Crystal	Space group	System	Functional	Remark	Result
SnGaAuPd2	P3m1	-	HSE06	-	calculated band gap 0.0 eV
Ga2NiCa	Cmcm	-	r2SCAN	-	electron-phonon coupling constant λ 0.395; electrons' mean free path at 300 K 7.577 nm
Ba3Sr	I4/mmm	-	rMS-RPBEl	-	formation energy 0.0 eV/atom
Cu3Au-type Ni3Mn	-	[001] axis strained uniaxially by -2%	HISS	doubtful: the run may have ended in a false, metastable or unconverged electronic or spin state	lowest optical phonon at the zone centre (negative if imaginary) 209.2 cm⁻¹
Hg2Cd3S4Te	Imm2	under biaxial strain of +1.5% in the (100) plane	HISS+SOC	-	calculated smallest direct gap 0.794 eV; energy relative to the unstrained cell 3.498 meV/atom; mean in-plane stress, positive in tension 1.394 GPa
LaC	I4/mmm	-	r2SCAN	-	formation energy 0.1 eV/atom
Co2CaSi2	I4/mmm	-	r2SCAN	-	resistivity times mean free path, ρλ (along c) 12.82 10⁻¹⁶ Ω m²
Zn2AlGa3O8	R-3m	-	r2SCAN	without LO-TO splitting	highest zone-center phonon 725 cm-1
Ti2CAs	R3m	-	r2SCAN	-	formation energy -1.0 eV/atom
CaLuNi2As2	P-3m1	-	r2SCAN	-	calculated band gap 0.0 eV
AgCo2Zr2	Immm	under biaxial strain of +1.5% in the (001) plane	r2SCAN	-	lowest optical phonon at the zone centre (negative if imaginary) 107.4 cm⁻¹
SrPb5Te6	C2/m	at 3 GPa	PBEsol	-	volume 32 Å³/atom
CuMo2Nb	Ama2	-	PBEsol	-	density of states within about 0.2 eV of the Fermi level 1.035 states/eV per atom; shear modulus (Hill average) 85.77 GPa; Young's modulus (Hill average) 228.6 GPa; Poisson's ratio (Hill average) 0.333; longitudinal speed of sound in a polycrystal 5.935 km/s; transverse speed of sound in a polycrystal 2.973 km/s
TlKS	P3m1	-	PBEsol	-	volume 31 Å³/atom
GaIn2Te2Se	P-3m1	under biaxial strain of -1.5% in the (11-20) plane	r2SCAN	-	electron-phonon coupling constant λ 0.964; electrons' mean free path at 300 K 3.945 nm
Sn2BaS3	C2/c	-	PET-OMat-S (machine-learned potential)	-	bulk modulus 19 GPa
Ti3Ir2CoAl3	P-62m	-	mBEEF	-	magnetic moment 0.0 μB/atom
V2ZrBaO8	P-3m1	-	HSE06	-	calculated band gap 4.6 eV
ordered SrSe0.5Te0.5	R3m	-	ωB97X	-	calculated smallest direct gap 7.243 eV
RhYTe	F-43m	-	SevenNet-0 (machine-learned potential)	-	lowest optical phonon at the zone centre (negative if imaginary) 131.0 cm⁻¹
BiNa3S4	I-42m	-	PBEsol	-	calculated smallest direct gap 1.336 eV
TiCa4SiO8	Cmmm	-	HSE06	-	calculated band gap 4.5 eV
Sn3Zn3Sb4P2	Cm	-	PBEsol	doubtful: it relaxed to a cell whose proportions differ from the given one's by over 8%	volume 28 Å³/atom
cassiterite (SnO2)	-	uniaxial ε_[110] = -4.5%, ε⊥ = 0	r2SCAN	-	energy relative to the unstrained cell 37.45 meV/atom; uniaxial stress, positive in tension -22.55 GPa
Cd2HgSeTe2	P3m1	-	r2SCAN	doubtful: the gap is so narrow that the bands may be inverted	electron effective mass 0.04 m_e
Ti6Ga2C	P4/mmm	-	PBEsol	-	formation energy -0.5 eV/atom
GaY2Te	R-3m	-	vdW-DF3-opt1	-	density of states within about 0.2 eV of the Fermi level 0.435 states/eV per atom; mean Fermi velocity 5.009 10⁵ m/s
Sb3Se2	R-3m	-	LDA	-	formation energy -0.1 eV/atom
NiSe2	P-3m1	under biaxial strain of +2.4% in the (0001) plane	r2SCAN+D3(BJ)	-	lowest optical phonon at the zone centre (negative if imaginary) 123.5 cm⁻¹
YLaK2O4	P2/m	-	r2SCAN	-	hole mass (harmonic mean over directions) 1.216 m_e
IrRu3	P6_3/mmc	-	PBEsol	-	resistivity from phonons at 300 K (in the basal plane) 7.475 μΩ cm; resistivity from phonons at 300 K (along c) 5.893 μΩ cm; electron-phonon coupling constant λ 0.401; electrons' mean free path at 300 K 8.266 nm
BaBSe3	P1	-	PBEsol	-	formation energy -0.9 eV/atom